monoclinic PdIrCo$_2$Si$_4$ [Pm, No. 6] (1 + 1 superlattice) was studied in PBE, where its ΔE$_f$ equals -0.58 eV per atom. trigonal CdMnS$_2$ [P3m1, No. 156] was studied in PBE, where its ΔE$_f$ equals -0.57 eV per atom. Within PET-OMAD-S (machine-learned potential), monoclinic Ga$_2$AlInAs$_2$Sb$_2$ [Pm, No. 6] (2 + 2 superlattice) is found to have a ΔE$_f$ of -0.20 eV per atom. AlAs was studied in PET-MAD-S 1.6 (machine-learned potential), where its ΔE$_f$ equals -0.61 eV per atom. When it is measured, the formation enthalpy is -116.3 kJ/mol (298.15 K). Within LDA, orthorhombic NbMoSSe$_3$ [Pmm2, No. 25] (remark: doubtful: it includes the strain energy of another functional's geometry) is found to have a ΔE$_f$ of -0.89 eV per atom. Within rev-vdW-DF2, a sheet of VTe2 is found to have a ΔE$_f$ of -0.21 eV per atom. Within PBEsol, monoclinic Sn$_2$S$_2$SeTe [Pm, No. 6] is found to have a ΔE$_f$ of -0.29 eV per atom. trigonal ZnCdHg$_2$S$_4$ [P3m1, No. 156] (1 + 1 superlattice) was studied in PBEsol, where its ΔE$_f$ equals -0.45 eV per atom. Within PBE+D3(BJ), rhombohedral Mo2TeSSe2 [R3m] (1/1 superlattice) is found to have a ΔE$_f$ of -0.62 eV per atom. Within PBE, TaNb2N3 [Cm] is found to have a ΔE$_f$ of -1.17 eV per atom. rhombohedral ZnHgHf$_2$O$_6$ [R32, No. 155] (1 + 1 superlattice) was studied in PBE, where its ΔE$_f$ equals -2.43 eV per atom. orthorhombic NbVO$_4$ [Pmn2$_1$, No. 31] (2 + 2 superlattice) was studied in LDA (remark: doubtful: it includes the strain energy of another functional's geometry), where its ΔE$_f$ equals -2.84 eV per atom. Within PBE+D3(BJ), an atomically thin sheet of WS$_2$ is found to have a ΔE$_f$ of -0.86 eV per atom. Within r²SCAN, tetragonal Sn$_2$TeSe [P4/mmm, No. 123] (remark: doubtful: it includes the strain energy of another functional's geometry) is found to have a ΔE$_f$ of -0.31 eV per atom. Within PBEsol, Y3SiGeF [P-4m2] (2 + 2 superlattice) is found to have a ΔE$_f$ of -1.22 eV per atom. orthorhombic Ir$_2$Pd$_3$ [Immm, No. 71] was studied in PBE (remark: doubtful: it includes the strain energy of another functional's geometry), where its ΔE$_f$ equals 0.18 eV per atom. tetragonal TaNbS$_2$F$_4$ [P4/mmm, No. 123] (1 + 1 superlattice) was studied in PBE (remark: doubtful: it includes the strain energy of another functional's geometry), where its ΔE$_f$ equals -2.04 eV per atom. ZrTaGe2 [Pmmm] was studied in PW91 (remark: doubtful: it includes the strain energy of another functional's geometry), where its ΔE$_f$ equals -0.30 eV per atom. monoclinic SnGe$_3$S$_2$TeSe [Pm, No. 6] (1 + 1 superlattice) was studied in r2SCAN+rVV10 (remark: doubtful: it includes the strain energy of another functional's geometry), where its ΔE$_f$ equals -0.25 eV per atom. hexagonal CsVBr$_3$ [P6$_3$/mmc, No. 194] was studied in r²SCAN (remark: not the ground state), where its ΔE$_f$ equals -1.75 eV per atom. monoclinic Pb$_3$CdTe$_4$ [C2/m, No. 12] was studied in r²SCAN, where its ΔE$_f$ equals -0.47 eV per atom. tetragonal Mg$_2$ZnAs$_2$ [P-4m2, No. 115] was studied in PBE, where its ΔE$_f$ equals -0.41 eV per atom. An atomically thin sheet of HfSTe was studied in MACE-MPA-0 (machine-learned potential) (remark: doubtful: it includes the strain energy of another functional's geometry), where its ΔE$_f$ equals -1.21 eV per atom. cubic perovskite CsSnCl$_3$ was studied in PET-OMat-S (machine-learned potential), where its ΔE$_f$ equals -1.62 eV per atom.